First-principles data

Formula	Space group	System	Method	Remark	Surface energy [J/m²]
trigonal SrMgAu₂Ge₂ (112̄0)	P3̄m1, no. 164	6.6 Å thick	PBEsol	-	0.94
orthorhombic CuMoO₄ (110)	Cmcm, no. 63	9.6 Å thick	r2SCAN	-	2.19
KYTe2	R-3m	(10-10) surface, 10.2 Å film	MACE-MPA-0 (machine-learned potential)	-	0.78
rhombohedral Cd₄ZnSeTe₄ (112̄0)	R3m, no. 160	8.9 Å thick	PBEsol	-	0.26
tetragonal BaAu₂GaAl (100)	I4̄m2, no. 119	4.5 Å thick	HSE06	doubtful: it includes the strain energy of another functional's geometry	0.86
tetragonal GaAlSb₂ (110)	I4̄2d, no. 122	17.4 Å thick	HSE06	-	0.59
AuSnSb	Pbca	(001) surface, 13.1 Å film	PBEsol	-	0.59
tetragonal Sc₅RhGa₄ (110)	P4/mmm, no. 123	9.3 Å thick	HSE06	doubtful: it includes the strain energy of another functional's geometry	1.32
tetragonal Ag₄Cu₃ (100)	I4mm, no. 107	7.1 Å thick	r2SCAN	-	1.25
triclinic Ag₇Cu₂ (100)	P1̄, no. 2	4.8 Å thick	PBEsol	doubtful: a label or description may not fit the structure that was computed	1.29
tetragonal Hf₂CoGe₂ (100)	P4/mbm, no. 127	6.2 Å thick	MACE-MPA-0 (machine-learned potential)	-	1.50
Ag2HgSnS3Te	Cm	(010) surface, 8.2 Å film	r²SCAN+D3(BJ)-ATM+SOC	doubtful: it includes the strain energy of another functional's geometry	0.37